Simulation summary

1. Si₅GeC₄ (Imm2), +2% uniaxial strain along [100], other dimensions held: LAK electronic DOS in a window of about ±0.2 eV centered on the Fermi energy 0.072 states/eV per atom
2. La₅Ag₄Cd (P4/mmm), +2% biaxial strain in the (001) plane: HSE06 electronic DOS in a window of about ±0.2 eV centered on the Fermi energy 0.650 states/eV per atom
3. La₃Te₄ (R-3m), on the lattice of La3Se4: optPBE-vdW electronic DOS in a window of about ±0.2 eV centered on the Fermi energy 0.351 states/eV per atom
4. La2Y2In2O (I4/mmm): PBEsol electronic DOS in a window of about ±0.2 eV centered on the Fermi energy 0.688 states/eV per atom, VRH shear modulus G 32.27 GPa, modulus of elasticity (Hill average) 83.07 GPa, C11 123.1 GPa, C12 48.31 GPa, C13 35.69 GPa
5. Sc₄HfCd₅ (P4/mmm): WC electronic DOS in a window of about ±0.2 eV centered on the Fermi energy 1.072 states/eV per atom
6. Rh₅Pt₄ (I4/mmm), -0.75% uniaxial strain along [110]: r²SCAN electronic DOS in a window of about ±0.2 eV centered on the Fermi energy 1.679 states/eV per atom, E_strained − E_unstrained 0.664 meV atom⁻¹, stress along the uniaxial loading direction (positive for tension) -1.890 GPa
7. Zn₃N₂ (Fmmm), -1.2% uniaxial strain along [001]: MGGAC electronic DOS in a window of about ±0.2 eV centered on the Fermi energy 0.055 states/eV per atom
8. Pt (R-3m), +1% biaxial strain in the (0001) plane: MS2 electronic DOS in a window of about ±0.2 eV centered on the Fermi energy 1.866 states/eV per atom, average electron speed at the Fermi level 3.407 10⁵ m/s
9. Cs₂TaBr₆ (Fm-3m): PBEsol electronic DOS in a window of about ±0.2 eV centered on the Fermi energy 1.014 states/eV per atom
10. Ta₂Co₂Al (P4/mbm), +3% biaxial strain in the (001) plane, other dimensions held: MS-B86bl (remark: doubtful: the k-mesh, or the interpolation on it, may be too coarse) electronic DOS in a window of about ±0.2 eV centered on the Fermi energy 0.708 states/eV per atom
11. SrPd₅Ge₂ (Immm), at 12 GPa: optB86b-vdW electronic DOS in a window of about ±0.2 eV centered on the Fermi energy 0.376 states/eV per atom
12. Zr2TiSe3Te3 (P3m1), at 3 GPa: LDA electronic DOS in a window of about ±0.2 eV centered on the Fermi energy 0.313 states/eV per atom
13. Ag3CuRu2 (Amm2), +1.5% biaxial strain in the (001) plane, other dimensions held: r²SCAN electronic DOS in a window of about ±0.2 eV centered on the Fermi energy 0.641 states/eV per atom, spin polarization around the Fermi energy -51.90 %, largest single-site spin moment (m_max) 1.900 μB, E_strained − E_unstrained 6.782 meV atom⁻¹, average in-plane stress (σ_xx + σ_yy)/2 (tensile > 0) 4.635 GPa
14. rutile VO₂: TPSS electronic DOS in a window of about ±0.2 eV centered on the Fermi energy 0.479 states/eV per atom, spin polarization around the Fermi energy 99.57 %, largest single-site spin moment (m_max) 1.041 μB
15. ScPdGa (P-6m2): HSE06 electronic DOS in a window of about ±0.2 eV centered on the Fermi energy 0.379 states/eV per atom, average electron speed at the Fermi level 6.318 10⁵ m/s
16. CaLiGa₃ (I-4m2), -4.5% uniaxial strain along [100], other dimensions held: PBEsol electronic DOS in a window of about ±0.2 eV centered on the Fermi energy 0.353 states/eV per atom, E_strained − E_unstrained 11.33 meV atom⁻¹, stress along the uniaxial loading direction (positive for tension) -4.216 GPa
17. RhCo₂Pt₂ (C2/m): PBEsol electronic DOS in a window of about ±0.2 eV centered on the Fermi energy 1.278 states/eV per atom, spin polarization around the Fermi energy -23.17 %, largest single-site spin moment (m_max) 1.835 μB
18. TiPdPt6 (C2/m): PBEsol electronic DOS in a window of about ±0.2 eV centered on the Fermi energy 1.028 states/eV per atom
19. ZrTiZnGa (I-4m2): r²SCAN electronic DOS in a window of about ±0.2 eV centered on the Fermi energy 0.756 states/eV per atom, average electron speed at the Fermi level 3.273 10⁵ m/s
20. MnFeNi4Ga2 (P4/mmm), +2% uniaxial strain along [001]: r²SCAN electronic DOS in a window of about ±0.2 eV centered on the Fermi energy 0.370 states/eV per atom, spin polarization around the Fermi energy -4.31 %, largest single-site spin moment (m_max) 3.732 μB, E_strained − E_unstrained 1.019 meV atom⁻¹, stress along the uniaxial loading direction (positive for tension) 1.389 GPa
21. CaIr₂In₇ (I4/mmm): optB88-vdW electronic DOS in a window of about ±0.2 eV centered on the Fermi energy 0.555 states/eV per atom
22. MoS₂ (R-3m): r2SCAN+SOC electronic DOS in a window of about ±0.2 eV centered on the Fermi energy 0.408 states/eV per atom, average electron speed at the Fermi level 3.892 10⁵ m/s
23. La3Pt3InGaSn (Pm), -1.5% biaxial strain in the (100) plane: PBEsol electronic DOS in a window of about ±0.2 eV centered on the Fermi energy 0.593 states/eV per atom, E_strained − E_unstrained 5.131 meV atom⁻¹, average in-plane stress (σ_xx + σ_yy)/2 (tensile > 0) -2.578 GPa
24. LiMgPtAs (F-43m): r²SCAN electronic DOS in a window of about ±0.2 eV centered on the Fermi energy 0.129 states/eV per atom, VRH shear modulus G 25.71 GPa, modulus of elasticity (Hill average) 71.02 GPa, C11 108.6 GPa, C12 95.42 GPa, C44 57.86 GPa